First-principles data

1. ZnGeN2 (space group P3m1), C substituting for N (next to 1 Ge and 3 Zn), 1 in 18: PBE (remark: doubtful: the moment doesn't fit the electron count, so bands are partly filled on this k-mesh) total spin moment m_s of the cell 0.704 μB, largest on-site spin moment 0.144 μB
2. alpha-cristobalite silica: PBEsol unit-cell edge length a 5.046 Å, cell length c 7.036 Å, density ρ 2.227 g/cc, average distance from each atom to its closest neighbor 1.620 Å, shortest interatomic distance 1.620 Å [experiment: a = 4.971, c = 6.918 Å (tetragonal), density = 2.26 g/cm³ (cristobalite, X-ray density, phase in fly ash sintered at 1200 C, X-ray diffraction)]
3. HfZrSn2S8 (space group Pm), 2D sheet, 2 layers thick: rev-vdW-DF2 hole conductivity effective mass (directional harmonic mean) 0.424 mₑ
4. ordered Hf0.2Ti0.8N (space group Immm): SevenNet-0 (machine-learned potential) (remark: without LO-TO splitting) ω_max(Γ) 563 cm⁻¹
5. TiTaC2 (space group R-3m), (11-20) surface, 9.3 Å film: PBE density of states N(E) averaged over approximately E_F ± 0.2 eV 0.373 states/eV per atom
6. CdZn3S3Se (space group R3m): PET-OMAD-S (machine-learned potential) heat of formation -0.7 eV atom⁻¹
7. MnP-type NiSi (space group Pnma), (100) surface, 13.0 Å film: vdW-DF-C09 E_vac − E_F 4.8 eV [experiment: NiSi (Pnma): work function = 4.84 eV]
8. HfZrNb3CN4 (space group Imm2): SevenNet-0 (machine-learned potential) average volume per atom 12 A^3/atom